First-principles data

TiZrS<sub>4</sub> (P3m1, no. 156) by PBE+D3(BJ) → average volume per atom 20.4 Å3/atom
HfRhSn (P-62m, no. 189) by DFT (r2SCAN) → average volume per atom 18.8 Å3/atom